DFT results

Crystal & Space group & Method & Result \\
\hline
silver tungsten chloride (AgWCl6) & P-1, No. 2 & r2SCAN+U+rVV10 & formation energy per atom -0.9 eV per atom \\
thallium mercury bromide (TlHg5Br11) & C2/m, No. 12 & r2SCAN+rVV10 & minimum mercury–bromine bond distance d_min 2.46 angstrom; minimum thallium–bromine bond distance d_min 3.36 angstrom \\
SrMnSi2O6 & C2/c, No. 15 & hybrid DFT (HSE06) & calculated electronic band gap 4.8 eV \\
SrGa2As2 & P63/mmc & DFT (r2SCAN) & number of electrons in occupied 4s states per Ga atom 1.1; occupied Ga 4s band centre relative to the VBM -7.30 eV; number of electrons in occupied 4p states per Ga atom 1.9; number of electrons in occupied 4s states per As atom 1.5; occupied As 4s band centre relative to the VBM -11.50 eV; number of electrons in occupied 4p states per As atom 4.0 \\